Within MS1, La4FeOsRh2Si8 [Cm] (remark: doubtful: it includes the strain energy of another functional's geometry) is found to have an excess enthalpy over a mechanical mixture of Amm2 La2FeRhSi4 and Amm2 La2OsRhSi4 of -1.633 meV/atom.